{"formula": "Y2Pt", "sg": "Pnma, #62", "xc": "DFT-r2SCAN", "density [g/cm³]": 8.20, "energy above competing phases [meV/atom]": -18, "cohesive energy [eV/atom]": 5.64, "states at Fermi level [per eV per atom]": 0.93}
{"formula": "ScGaS3", "sg": "Pnma", "xc": "r²SCAN+rVV10", "density [g/cm³]": 3.11, "energy above competing phases [meV/atom]": 11, "cohesive energy [eV/atom]": 4.80}
{"formula": "Mg16ThSi7O32", "sg": "P-43m, #215", "xc": "r²SCAN0", "density [g/cm³]": 4.09, "energy above competing phases [meV/atom]": 82}
{"formula": "Tm2O2Te", "sg": "I4/mmm, #139", "xc": "DFT-r2SCAN", "density [g/cm³]": 9.09, "energy above competing phases [meV/atom]": -92}
{"formula": "Mg3Hf6N8", "sg": "P-3m1, #164", "xc": "DFT-r2SCAN", "density [g/cm³]": 10.19, "energy above competing phases [meV/atom]": 78, "cohesive energy [eV/atom]": 6.44, "states at Fermi level [per eV per atom]": 0.24}
{"formula": "Pb15Zr16O45(TeO3)", "sg": "P1", "xc": "DFT-r2SCAN", "density [g/cm³]": 7.79, "energy above competing phases [meV/atom]": 64, "cohesive energy [eV/atom]": 6.07}
{"formula": "W6PoSe6S5", "sg": "P31m", "xc": "r²SCAN+D4", "density [g/cm³]": 8.78, "energy above competing phases [meV/atom]": 34}
{"formula": "CsNb2O4", "sg": "Pmm2, #25", "xc": "DFT-r2SCAN", "density [g/cm³]": 5.62, "energy above competing phases [meV/atom]": 17, "cohesive energy [eV/atom]": 6.13, "states at Fermi level [per eV per atom]": 0.30}